crystal & symmetry & case & theory & remark & result \\
\hline
sulfur replacing aluminum at a Σ9 (221)/[1$\bar{1}$0] symmetrical tilt grain boundary in NiAl with the CsCl structure & - & 1.35 at/nm² of solute & LAK + Landauer transport & the same calculation in r2SCAN missed its lab check on pure metals' clean boundaries; a lower structure may exist; may not be converged & RA_doped − RA_clean -0.030 fΩ m²; ASR (area-specific resistance) 1.15 fΩ m²; electron reflection coefficient R (mean) 54.9 %; areal Landauer conductance 0.4775 ×10¹⁵ S/m² \\
zinc-blende silicon carbide & - & point defect $\mathrm{La_{Si}}$ & hybrid DFT (HSE06) & - & d$_{NN}$(La–C) at q = +1 2.29 Å; displacement of La from the lattice site in charge state +1 0.25 Å; d$_{NN}$(La–C) at q = 0 2.29 Å; displacement of La from the lattice site in charge state 0 0.23 Å; d$_{NN}$(La–C) at q = -1 2.28 Å; displacement of La from the lattice site in charge state -1 0.02 Å \\
the third transition state in the aqueous cleavage of the Si-N bond of Si(NH2)2-NH in the ring Si(NH2)2NH(SiH2NH)2 (a cluster model of silicon nitride) by water & - & 3 further explicit waters, in pure water, associative path; at this point: Si-N breaks and H transfer & ωB97M-V/SMD//B3LYP-D4 & - & Wiberg index of the scissile Si–N bond to the leaving group 0.40; intrinsic atomic orbital (IAO) charge on the Si center 1.73 e; IAO atomic charge on the departing N atom -0.95 e \\
gas-phase dissociative electron attachment e⁻ + SnCl2(OMe2) → SnCl(OMe2) + Cl⁻ & - & - & PBE0-D3(BJ)//ωB97X-D3(BJ) & not checked against measurements & 0 K thermochemical limit for the reaction 0.57 eV \\
[Cu(NH$_3$)$_5$]²⁺(aq) & - & square pyramidal, doublet & B3LYP-D4/C-PCM with no outer waters & - & distance from the most positive H to its bonded N atom 1.024 Å; E$_{ZPE}$ 500.1 kJ/mol; harmonic vibrational frequency for symmetric stretching of the bonds to copper 389 1/cm; number of atoms coordinated to Cu 5 \\
Ge–Ge bond oxidation in Ge(GeH$_3$)$_3$-GeH$_3$ (a germanium cluster model) by H$_2$O$_2$ in aqueous solution & - & extra explicit H2O: 3, etchant: 1 mol/L, mechanism: one-step oxidation & ωB97M-V/SMD//B3LYP-D4 & this method missed its lab check; B3LYP-D4 and ωB97M-V disagree, so the saddle may be misplaced; probably too high, as this functional overestimates saddles with a long O-O bond; ωB97M-V's barriers for Ge and SiGe are far above those from measured etch rates & ΔG‡ at 25 °C (maximum rise in G from the reactants or any prior minimum) 180.3 kJ/mol; log10 of the Eyring rate constant per bond (s⁻¹) at 25 °C and 1 M etchant -18.8; Eyring log(k$_2$/M⁻¹ s⁻¹) per bond at 25 °C and infinite dilution -18.8 \\
corundum (aluminum oxide) & - & ($\mathrm{Mg_{Al}}$–$\mathrm{Va_{O}}$) defect complex, most favourable atomic arrangement for each defect charge & hybrid DFT (HSE06) & the supercell may bias an open shell's anisotropy; not checked against measurements & biaxial strain coefficient of the formation energy, (001) plane, tensile strain positive, charge state q = 0 -97 meV/%; strain sensitivity of the defect formation energy under [100] uniaxial tensile stress, signed minimum over orientations (q = 0) -55 meV/%; dE_f/dε for uniaxial stress ∥ [100] (ε > 0 in tension, q = 0, max. over orientations) -10 meV/% \\
alpha-gallium nitride & - & point defect $\mathrm{Ir_{Ga}}$, M$_{tot}$ = 2 μ_B at q = 0, M$_{tot}$ = 3 μ_B at q = -1 & HISS & such values missed their lab check & E(q = 0, R$_{eq}$ of q = -1) − E(q = 0, R$_{eq}$ of q = 0) 0.72 eV; Huang–Rhys factor S for relaxation in charge state 0 from the geometry of charge state -1 19; effective phonon frequency ħΩ for charge state 0 in the 0/-1 configuration coordinate diagram 33 meV; E(q = -1, R$_{eq}$ of q = 0) − E(q = -1, R$_{eq}$ of q = -1) 0.73 eV; Huang–Rhys factor S for relaxation in charge state -1 from the geometry of charge state 0 20; effective phonon frequency ħΩ for charge state -1 in the 0/-1 configuration coordinate diagram 32 meV \\
elementary step CH$_3$NH* + * → CH$_2$NH* + H* on TaSi$_2$(10$\bar{1}$2) with Si termination & - & - & rev-vdW-DF2 & - & length of the breaking C-H bond in the transition state 1.74 Å; abs(ν$_{imag}$) at the TS, rigid slab 783 1/cm; net Bader charge of the adsorbate at the transition state -0.92 e; ZPE difference between transition state and initial state -0.18 eV \\
monoclinic ordered Hf$_{0.5}$Zr$_{0.5}$O$_2$ & Pc & point defect $\mathrm{Va_{O}}$, 2Hf+1Zr-coordinated O site (mean 2.11 Å), net spin polarization 0 μB in the +2 charge state and 1 μB in the +1 charge state & DFT (r2SCAN) & - & mass-weighted displacement ΔQ between charge states +2 and +1 3.41 amu^½ Å; ΔR$_{max}$ between charge states +2 and +1 0.21 Å \\
aqueous-phase Si–O bond-breaking reaction between HF and Si(OH)$_3$-OH & - & no further explicit waters, etchant at 1 mol/L, associative path & r2SCAN-D4/SMD//B3LYP-D4 & this method missed its lab check; the change with temperature is unreliable & log10 of the Eyring rate constant per bond (s⁻¹) at 80 °C and 1 M etchant -1.2 \\
amorphous In-Ga-Zn oxide (In:Ga:Zn = 3:1:2) & - & Zn atom (neighbours O at 1.94, 1.96 and 2.00 Å; H at 1.68 Å; nearest metal Zn at 3.06 Å; 1.68 Å from the defect) at an O vacancy holding one H (charge +1; as H on metal; the missing O was bonded to 3 In and 1 Zn; nearest metals Zn at 1.7 Å, In at 2.2 Å, In at 2.5 Å, In at 2.6 Å and In at 3.4 Å) & HSE06 on r2SCAN geometries & such values missed their lab check; a learned potential made the glass; includes a lasting rearrangement of the glass & ⁶⁷Zn NMR quadrupolar coupling parameter C_Q 15.6 MHz; asymmetry η$_Q$ of the quadrupole coupling tensor 0.85 \\
the aqueous cleavage of the Si-N bond of Si(CH3)(OH)2-NHSiH3 (a cluster model of SiCN) by HF with H3O⁺ & - & 3 further explicit waters, etchant at 1 mol/L, its parts already together, associative path & PBE0-D3(BJ)/SMD//B3LYP-D4 & this method missed its lab check; ωB97M-V's Si-N barriers are far below those from measured etch rates & ΔG‡ at 25 °C (maximum rise in G from the reactants or any prior minimum) 25.5 kJ/mol; log₁₀(k$_{TST}$/s⁻¹) per bond (25 °C, [preassociated etchant] = 1 M) 8.3 \\
low-cristobalite SiO$_2$(101) carrying 4.9 single (Q³) SiOH groups per 100 Å² & - & reaction O-WF5* + H → O-WF4* + HF (ligand's removal by a hydrogen atom; following O-H* + WF6 → O-WF5* + HF; the grafted W is bonded to one O of the surface), 1.63 nm² supercell & rev-vdW-DF2//r2SCAN+rVV10 & not checked against measurements & energy barrier relative to the adsorbed reactants 0.25 eV; TS energy relative to isolated reactants 0.21 eV; reverse activation energy relative to the adsorbed products 1.19 eV \\
the aqueous cleavage of the Si-O bond of Si(CH2SiH3)(OH)2-OSiH3 (a cluster model of a low-k film or a silane's monolayer) by HF with H3O⁺ & - & 3 further explicit waters, etchant at 1 mol/L, its parts already together, associative path & LC-ωPBE-D3(BJ)/SMD//B3LYP-D4 & this method missed its lab check; the change with temperature is unreliable & log₁₀(k$_{TST}$/s⁻¹) per bond (80 °C, [preassociated etchant] = 1 M) -0.1 \\
dicobalt hexacarbonyl tert-butylacetylene adsorbed on a free monolayer of MoS2 & - & intact molecule, surface coverage 0.72 nm^-2 & HSE06-D3//r2SCAN+rVV10 & not checked against measurements & E$_{ad}$ (negative values indicate attraction to the surface) -1.12 eV \\